Calculated properties

Compound, Symmetry, System, Theory, Cell parameter a [angstrom], Average distance from the impurity site to the 8 nearest atoms [angstrom], Relative variation of the volume per atom [%]
TaCo2Al, Fm-3m, "Ga substituting for Co, 1 in 16", DFT (r2SCAN), 5.948, 2.636, 1.380